Computed values

LiH3SO (space group C2/m) by MACE-MPA-0+D3(BJ) (machine-learned potential) (remark: doubtful: the cell and its end members may not have kept one structure) => mixing enthalpy with respect to C2/m LiH₃O₂ and C2/m LiH₃S₂ 98.42 meV/atom
Li₂H₆S₃O (space group Cm) by MACE-MPA-0+D3(BJ) (machine-learned potential) (remark: doubtful: the cell and its end members may not have kept one structure) => mixing enthalpy with respect to C2/m LiH₃O₂ and C2/m LiH₃S₂ 70.08 meV/atom